Calculated properties

Calculations on a (110) slab of MnFe₃Co [Imm2] (film 6.0 angstroms in thickness) with PBEsol (remark: doubtful) yield a surface energy of 2.90 J/m².
Calculations on a (100) slab of Ru₃Ir [Imm2] (film 5.4 angstroms in thickness) with LDA (remark: doubtful: it includes the strain energy of another functional's geometry) yield a surface energy of 4.16 J/m².
Calculations on a (110) slab of Ca₄Mg [P4̄2₁c] (film 5.0 angstroms in thickness) with PET-OMat-S (machine-learned potential) yield a surface energy of 0.41 J/m².
With r2SCAN, we obtain for the (10-10) surface of UPdSn [P63/mmc] (17.0 Å film) a surface energy of 1.27 J/m².
With PET-MAD-S 1.6 (machine-learned potential), we obtain for a (112̄0) slab of Ge₃Si₂C [P3m1] (film 5.5 angstroms in thickness) a surface energy of 0.68 J/m².
Calculations on a (110) slab of AuCu₂Zn [Pmm2] (film 4.3 angstroms in thickness) with PBEsol yield a surface energy of 1.17 J/m².
With r²SCAN+D3(BJ), we obtain for a (010) slab of InAl₂Sb₃ [Cc] (film 6.7 angstroms in thickness) a surface energy of 0.70 J/m².
Calculations on a (110) slab of KSrRhH₆ [F4̄3m] (film 5.4 angstroms in thickness) with PET-OMat-S (machine-learned potential) yield a surface energy of 0.29 J/m².
Calculations on a (001) slab of ZrPdGe [Pnma] (film 3.8 angstroms in thickness) with r2SCAN yield a surface energy of 2.02 J/m².
Calculations on a (100) slab of LaCu₃P₂ [C2/m] (film 19.8 angstroms in thickness) with HSE06 (remark: doubtful: it includes the strain energy of another functional's geometry) yield a surface energy of 1.52 J/m².
Calculations on a (100) slab of UIr₂Si₂ [P4/nmm] (film 8.1 angstroms in thickness) with HSE06 (remark: not the ground state; doubtful: it includes the strain energy of another functional's geometry) yield a surface energy of 2.04 J/m².
Calculations on a (101̄0) slab of Au₃Cu [R3̄m] (film 8.2 angstroms in thickness) with WC (remark: doubtful: it includes the strain energy of another functional's geometry) yield a surface energy of 1.54 J/m².
Calculations on a (112̄0) slab of Li₂Nb₂Se₃S [P3m1] (film 3.4 angstroms in thickness) with r2SCAN yield a surface energy of 1.00 J/m².
Calculations on a (100) slab of YTi₂Al₄ [I4/mmm] (film 10.3 angstroms in thickness) with BLYP (remark: doubtful: it includes the strain energy of another functional's geometry) yield a surface energy of 1.14 J/m².
With r²SCAN+SOC, we obtain for a (001) slab of TiTa₅W₆ [Immm] (film 13.6 angstroms in thickness) a surface energy of 3.05 J/m².
With r2SCAN, we obtain for a (010) slab of K₄ThO₄ [C2/m] (film 5.6 angstroms in thickness) a surface energy of 0.74 J/m².
Calculations on the (110) surface of Sc2Hf2N3 [C2/m] (9.1 Å film) with HISS (remark: doubtful: it includes the strain energy of another functional's geometry) yield a surface energy of 2.54 J/m².
With BEEF-vdW, we obtain for a (0001) slab of Cu₃Si [P6₃/mmc] (film 4.1 angstroms in thickness) (remark: doubtful: it includes the strain energy of another functional's geometry) a surface energy of 1.04 J/m².
Calculations on a (101̄0) slab of YPt₂Ge [P6₃/mmc] (film 15.0 angstroms in thickness) with PET-OMat-S (machine-learned potential) yield a surface energy of 1.55 J/m².
With r2SCAN, we obtain for the (11-20) surface of HfTiN [P3m1] (12.4 Å film) a surface energy of 2.36 J/m².
With r²SCAN+SOC, we obtain for a (101) slab of RuRh₄Al₅ [P4/mmm] (film 11.7 angstroms in thickness) (remark: doubtful: it includes the strain energy of another functional's geometry) a surface energy of 2.88 J/m².
With PET-OMat-S (machine-learned potential), we obtain for the (10-10) surface of KSrSb [P63/mmc] (5.0 Å film) a surface energy of 0.72 J/m².
With r²SCAN+SOC, we obtain for a (001) slab of rock-salt YS [Fm3̄m] (film 8.2 angstroms in thickness) (remark: doubtful: it includes the strain energy of another functional's geometry) a surface energy of 0.65 J/m².
Calculations on the (10-10) surface of Ti3W3Al2 [R32] (8.2 Å film) with r2SCAN yield a surface energy of 2.38 J/m².
With PBEsol+D3(BJ), we obtain for a (100) slab of Cu₄As [I4/m] (film 8.7 angstroms in thickness) (remark: doubtful: it includes the strain energy of another functional's geometry) a surface energy of 2.35 J/m².
Calculations on a (001) slab of beta-LiSn [I4₁/amd] (film 10.7 angstroms in thickness) with r²SCAN+SOC (remark: doubtful: it includes the strain energy of another functional's geometry) yield a surface energy of 0.66 J/m².
Calculations on a (110) slab of Ba₂Ti₃Se₈ [C2/m] (film 19.8 angstroms in thickness) with r2SCAN yield a surface energy of 0.24 J/m².
With optB88-vdW, we obtain for a (100) slab of K₂PdS₂ [Immm] (film 9.0 angstroms in thickness) (remark: doubtful: it includes the strain energy of another functional's geometry) a surface energy of 1.02 J/m².
Calculations on a (110) slab of IrBiP [P2₁/c] (film 8.6 angstroms in thickness) with HSE06 (remark: doubtful: it includes the strain energy of another functional's geometry) yield a surface energy of 1.40 J/m².
Calculations on a (0001) slab of V₂WMo₂ [R3̄m] (film 13.3 angstroms in thickness) with MACE-MPA-0 (machine-learned potential) yield a surface energy of 3.36 J/m².
With r2SCAN, we obtain for the (110) surface of Heusler Ni2MnSn [Fm-3m] (4.2 Å film) (remark: doubtful: it includes the strain energy of another functional's geometry) a surface energy of 1.30 J/m².
With HSE06, we obtain for a (010) slab of Rb₃Li₂I₅ [Immm] (film 12.2 angstroms in thickness) a surface energy of 0.07 J/m².